Simulation summary

Task: estimate the PBEsol on rescaled r2SCAN geometries result for cleavage through a sheet of Y on Ir sites in the (111) plane of Ir (Fm-3m) (3.91 Y per nm² or 1 per 4 primitive cells of the plane, neutral cell, cut between atomic planes 2.22 Å apart) (remark: the same calculation in r2SCAN missed its lab check).
Answer: change in the relaxed work of separation per Y atom (its segregation energy from the crystal to the new surface, negative if it embrittles) -1.81 eV and relative change in the relaxed work of separation (from the pure crystal's) -21.4 %